Simulation summary

| Crystal | Space group | Case | Method | Remark | Result |
|---|---|---|---|---|---|
| TiPtS2Se2 | P-3m1 | at 6 GPa | GFN1-xTB (tight binding) | doubtful: it relaxed to a cell whose proportions differ from the given one's by over 8% | lowest optical phonon at the zone centre (negative if imaginary) 45.39 cm⁻¹ |
| AsLiSr | P4/nmm | - | PET-OMat-S (machine-learned potential) | - | shear modulus (Hill average) 28.92 GPa; Young's modulus (Hill average) 69.53 GPa; elastic constant C11 84.51 GPa; elastic constant C12 15.63 GPa; elastic constant C13 25.09 GPa; elastic constant C33 53.81 GPa |
| AsBi2SbSe2Te4 | Pm | - | rVV10 | doubtful: the gap is so narrow that the bands may be inverted | hole mass (harmonic mean over directions) 0.202 m_e |
| CaRhNiPb2 | I-4m2 | - | r2SCAN meta-GGA | - | formation energy -0.18 eV per atom |